Computed values

rev-vdW-DF2 run on NH3 on Al/Ru-terminated RuAl(110) finished: shortest N–Ru bond length between adsorbate and surface = 2.24 Å, d_N–H of the adsorbed species = 1.02 Å